First-principles data

- In3AsSb2 in I-4m2: r2SCAN volume 32.9 Å³/atom
- Li4CuCoO4 in P2/m, -1% biaxial strain in the (001) plane: PBE net magnetic moment 0.20 μB/atom
- strontium vanadium manganese oxide Sr2VMnO6 in P4/mmm, tetragonal: CHGNet 0.3.0 (machine-learned potential) elastic constant C44 67.52 GPa, Poisson's ratio (Hill average) 0.301, longitudinal speed of sound in a polycrystal 6.312 km/s, transverse speed of sound in a polycrystal 3.365 km/s, elastic Debye temperature 489.6 K
- ZrSiN2O in Cc: SevenNet-l3i5 (machine-learned potential) (remark: without LO-TO splitting) highest zone-center phonon frequency 947 cm-1